| Formula | System | Functional | Remark | Defect-induced initial-state O 1s core-level shift for one atom 5.6 Å from the defect center [eV] | Defect-induced initial-state Si 2p core-level shift for one atom 6.0 Å from the defect center [eV] |
|---|---|---|---|---|---|
| model structure 2 for the SiO$_{2}$-on-Si(001) system | regular Si-Si bond with added H and OH (charge 0; 0.6 Å into the Si from the interface; nearest its centre are Si at 0.7 Å, O at 1.3 Å and O at 1.4 Å) in a stack | PBEsol on HSE06 geometries | atoms' shifts narrowly missed their lab check; one small model of the interface | 0.12 | -0.36 |